{"compound": "Ta4GaInC2", "space_group": "P-6m2, #187", "method": "PBEsol", "resistivity at 300 K [μΩ cm]": 20.9}
{"compound": "TaAu", "space_group": "Cmme, #67", "method": "PBEsol", "resistivity at 300 K [μΩ cm]": 15.4}
{"compound": "Pt5InAs", "space_group": "P4/mmm, #123", "method": "PBEsol", "resistivity at 300 K [μΩ cm]": 15.0}
{"compound": "SrAgCu2", "space_group": "R-3m, #166", "method": "PBEsol", "resistivity at 300 K [μΩ cm]": 10.6}